DFT results

Task: estimate the r²SCAN on HSE06 geometries result for Cu on Zr's site in monoclinic ZrO2 (space group P21/c) (charge -2, spin 1/2, about C1 symmetry, nucleus: Zr with 7 O at 1.99 to 2.29 Å, 3.75 Å from the atom with the most spin) (remark: not checked against measurements).
Answer: quadrupole coupling eQVzz/h of ⁹¹Zr -30.7 MHz